Simulation summary

- Ta (Im$\bar{3}$m), H interstitial, supercell, N$_{sites}$ = 108: r2SCAN (remark: not checked against measurements) stabilization energy relative to H sitting off-center in the Ta vacancy (positive if more stable, any replaced atom going to the bulk) 2.81 eV
- zincite (ZnO), N–N complex (N$_\text{O}$–N$_\text{O}$), charge -1, spin 1/2, about Cs symmetry, nucleus: O with 4 Zn at 1.97 to 2.00 Å, 3.25 Å from the atom with the most spin, mean of 2 alike: r²SCAN on HSE06 geometries ¹⁷O quadrupole coupling constant 0.19 MHz, Voronoi spin population of the atom 0.017 electrons
- α-AlF3 (R-3c), interstitial Ti: DD-RSH-CAM d$_{NN}$(Ti–F) at q = +3 1.98 Å, d$_{NN}$(Ti–F) at q = +2 2.15 Å, d$_{NN}$(Ti–F) at q = +1 2.21 Å, d$_{NN}$(Ti–F) at q = 0 2.09 Å, d$_{NN}$(Ti–F) at q = -1 2.05 Å, d$_{NN}$(Ti–F) at q = -2 2.07 Å
- Ti(CH3CH(CH3)O)3(NH) adsorbed on N/Ti-terminated TiN(100): RPBE//rev-vdW-DF2 (remark: the same calculation in rev-vdW-DF2 missed its lab check) energy of formation from Ti(s), CH$_{4}$(g), H$_{2}$O(g), NH$_{3}$(g) and H$_{2}$(g) 4.43 eV